DFT results

crystal, symmetry, functional, result
SrMgCr(PO4)2, P-1, r2SCAN+U, mean spins with what they induce (Cr) 4 μB
MnOs₂O₈, No. 2, r²SCAN, mean spins with what they induce (Mn) 3.73 μB
NbVCrFe, No. 216, r²SCAN, mean spins with what they induce (V) 1.53 μB; mean spins with what they induce (Cr) 1.12 μB; mean spins with what they induce (Fe) 1.5 μB
TbFe₃(BO₃)₄, No. 155, r2SCAN+U, mean spins with what they induce (Fe) 5 μB
LuCrPoO₆, No. 163, r²SCAN, mean spins with what they induce (Cr) 2.65 μB
Pd₄PtAu, No. 123, r²SCAN, mean spins with what they induce (Pt) 0.62 μB
NiIrF₆, No. 148, r2SCAN+U, mean spins with what they induce (Ni) 2 μB; mean spins with what they induce (Ir) 1 μB
MoAt₃, No. 193, r²SCAN, mean spins with what they induce (Mo) 2.69 μB